{"formula": "YbHf6O10N2", "sg": "#1", "xc": "r2SCANh", "formation energy [eV/atom]": -3.4}
{"formula": "PaO(OH)3·2H2O", "sg": "C2", "case": "no spin", "xc": "r2SCAN+rVV10", "mean atomic volume [Å^3/atom]": 10}
{"formula": "Sc3ZrP4", "sg": "Pm-3m", "xc": "DFT-r2SCAN", "formation energy [eV/atom]": -1.7}
{"formula": "PtTa7Nb7WO40", "sg": "#8", "xc": "r2SCANh", "magnetization M [μ_B/atom]": 0.0}
{"formula": "Hf4TaN5", "sg": "#87", "xc": "DFT-r2SCAN", "mean atomic volume [Å^3/atom]": 11}
{"formula": "Ta4Ga2C3", "sg": "#194", "xc": "DFT-r2SCAN", "mean atomic volume [Å^3/atom]": 14}
{"formula": "K16ZnO2(CN2)7", "sg": "C2/m", "xc": "r2SCAN+rVV10", "stabilisation energy of the self-trapped hole relative to the delocalised hole [eV]": 0.51, "position of the hole polaron level relative to the valence band edge [eV]": 1.23}
{"formula": "YAl2Ge2", "sg": "#164", "case": "(0001) facet", "xc": "DFT-r2SCAN", "E_surf [J/m^2]": 0.8}
{"formula": "ReAu5Bi3Sb3As6", "sg": "#147", "xc": "DFT-r2SCAN", "magnetization M [μ_B/atom]": 0.0}
{"formula": "MgAl2Te4", "sg": "#39", "case": "(113) facet", "xc": "r2SCAN+rVV10", "remark": "perhaps lowered by a distortion", "E_surf [J/m^2]": 0.6}
{"formula": "Sc3SbS6", "sg": "P-3", "case": "neutral S vacancy, S-rich", "xc": "r2SCAN+rVV10", "formation energy [eV]": 2.4}
{"formula": "Mn2Co3Sb4", "sg": "#84", "xc": "DFT-r2SCAN", "shear modulus [GPa]": 25, "Young's modulus [GPa]": 66}
{"formula": "CsLi4BaSrLaAl12N16", "sg": "#82", "xc": "DD-r2SCANH with spin-orbit coupling", "calculated bandgap energy [eV]": 4.5}
{"formula": "HgSe", "sg": "Pnma", "xc": "rev-vdW-DF2", "magnetization M [μ_B/atom]": 0.0}
{"formula": "KCrO2", "sg": "R-3m", "xc": "r2SCAN+U", "compression modulus [GPa]": 129}
{"formula": "Ba4W3S7", "sg": "Fm-3m", "xc": "DFT-r2SCAN", "mean atomic volume [Å^3/atom]": 26}